Task: estimate the B3LYP-D4/C-PCM result for Sn silicate Sn-O scission by HF with H3O⁺ (aqueous, cluster model SnF3-OSi(OH)3) (1 M pre-complexed etchant, +3 explicit H2O, new metal-ligand bond forms first) (remark: this method missed its lab check; the metal has fewer neighbors than in many solids, so may react far more easily than its film; the metal may hold too few waters; ωB97M-V's barriers on metals are below measured ones; forms with a further bridge, which can be much lower, were left out).
Answer: Gibbs energy change at 25 °C on going from the structure at the foot of the ωB97M-V barrier to the one at its top 50.3 kJ mol⁻¹

Task: estimate the r2SCAN+rVV10//rev-vdW-DF2 result for the reaction Ru(C6H6)(chd)* + O* → Ru(chd)* + cyclo[CH(O)CHCHCHCHCH]* on Ru(0001) precovered with 7.5 O per nm² (1.59 nm² cell, chd: 1,3-cyclohexadiene) (remark: the same calculation in rev-vdW-DF2 missed its lab check on clean surfaces' barriers; the path may rise further; only an estimate, as no saddle converged).
Answer: ΔE‡ from the separately adsorbed reactants 0.93 eV

Task: estimate the r2SCAN ΔSCF on r2SCAN+rVV10 geometries result for a C atom (bonded to 3 H and C; one of 4 alike) of intact adsorbed Hf(NEtMe)4 on amorphous SiO2 with 4.1 F per nm² (coverage 0.69 per nm²) (remark: not checked against measurements; one small patch, and a learned potential made the glass; the surface is metastable, as it has a lower form).
Answer: C 1s BE shift referenced to C attached to 3 H and one C in TEMAHf vapor 0.46 eV, ΔEi of the C 1s level w.r.t. C bonded to 3 H and C in gaseous Hf(NEtMe)4 0.98 eV and final-state (screening) contribution to the C 1s core-level shift relative to C bonded to 3 H and C in gaseous Hf(NEtMe)4 -0.52 eV

Q: What does DD-RSH-CAM give for vanadium at the Dy position in C-type Dy2O3 (Wyckoff position 24d, coordinated by 6 O at an average distance of 2.28 Å)?
A: The distance between V and its nearest neighbor O in the -1 charge state is 2.20 angstrom and the off-center distance of the V dopant, charge state -1 is 0.03 angstrom.

Task: estimate the harmonic transition-state theory on r2SCAN+rVV10//rev-vdW-DF2 result for the reaction N2H4* → NH2NH* + H* on Rh(211) precovered with 1.7 hfac per nm² (1.78 nm² cell, hfac: hexafluoroacetylacetonate) (remark: the same calculation in rev-vdW-DF2 missed its lab check on clean surfaces' barriers; the layer has a lower arrangement that the search missed; the barrier may be too high, as the path starts above the reactants' lowest state; the layer rearranges into a higher form than its reference, and a lower one may exist; the search may have missed a lower arrangement of the layer; any barrier to entering the layer is left out; the slab's lower magnetic state isn't used).
Answer: log10 of the reactive sticking coefficient at 300 °C, neglecting site blocking by the layer 0.0

Task: estimate the optB86b-vdW on r2SCAN geometries result for K on Ni's site in NiAl [Pm-3m] (remark: not checked against measurements; may not be converged with the cell's size).
Answer: defect formation energy of dissolved K, chemical potentials fixed by bulk K and bulk Ni 6.39 eV

Q: What does DFT (PBEsol) give for an isolated Mn adatom on strained Cu(100) (in-plane εxx = εyy = −3%) (remark: not checked against measurements)?
A: The adatom migration barrier for hopping in the most favourable direction is 0.455 eV.

Task: estimate the rev-vdW-DF2 result for the reaction Ir(MeCp)(chd)* + O* → Ir(cyclo[CH2CHCHCHCHCH])(MeCp)* + OH* on Ir(211) precovered with 7.7 O per nm² (1.82 nm² cell, chd: 1,3-cyclohexadiene) (remark: the barrier may be far too high, as the path may not begin at the reactant's lowest pose).
Answer: length of the breaking C-H bond in the transition state 1.35 angstrom, H–O distance in the transition state, forming bond 1.51 angstrom, abs(ν_imag) at the TS, rigid slab 996 cm^-1, total net Bader charge of the adsorbed species in the TS geometry -0.23 e and ΔZPE‡ (forward) -0.13 eV

Task: estimate the HSE06 hybrid DFT result for the vacancy–vacancy complex (V_{Si}–V_{O}) in O4SiZr [I4_1/amd] (q = -3, S = 1/2, approximate Cs symmetry).
Answer: total net spin on oxygen atoms 0.28 electrons, total net spin on silicon atoms 0.01 electrons and total net spin on zirconium atoms 0.71 electrons

Q: What does PBEsol with a finer k-mesh on r2SCAN+rVV10 geometries give for a shorted parallel-plate capacitor made of (0001)-oriented WZ Al0.67Sc0.33N and (111)-oriented, titanium-terminated TiN electrodes (8 cation planes thick, ordered alloy with zigzag chains of the rarer cation, rock-salt TiN strained to fit the film, abrupt single-domain model, with Al in place of all the outermost cations at its top interface, polarized away from the top interface) (remark: the same calculation in HSE06 missed its lab check; the electrode is strained by up to 5.6%)?
A: The electron SBH at the interface on the tail side of the polarization vector is 0.50 eV, the electron injection barrier at the electrode to which the polarization points is 1.55 eV, the hole Schottky barrier height with polarization pointing away from the interface is 2.51 eV and the hole barrier Φh at the interface with positive bound polarization charge is 1.46 eV.

Q: What does PBEsol ΔSCF on r2SCAN+rVV10 geometries give for a C atom (in C2F3O2; bonded to 2 O and C) of the adsorbed product of the step OH* + CF3COOH → O2CCF3* + H2O on hydroxyl-covered β-Ga2O3(010) slab with 5.8 terminal and 5.8 bridging OH per nm² of surface (areal coverage of 0.73 per square nanometer) (remark: its lab check passed, but had no case like this; the product may have lower forms; less sure, as electrons probably drifted into a level that the hole pulls down)?
A: The BE(C 1s) relative to E_vac of the surface prior to adsorption (single-line experimental calibration) is 293.97 eV.

Task: estimate the LAK with a full core hole on r2SCAN geometries result for an O atom (of a hydroxyl; neighbours In at 2.23 Å (which has 6 O), In at 2.26 Å (5 O); H at 0.971 Å; 0.97 Å from the defect) at interstitial H (charge +1; as a hydroxyl; nearest metals In at 2.6 Å, In at 2.6 Å, In at 2.8 Å, Ga at 2.8 Å and Ga at 3.0 Å) in a-InGaO (In:Ga = 2:1) (remark: such values missed their lab check; a learned potential made the glass).
Answer: ΔE_onset (O K-edge XAS, relative to the same atom without the defect) 2.13 eV and O K-edge NEXAFS centroid shift referenced to the same atom without the defect 0.56 eV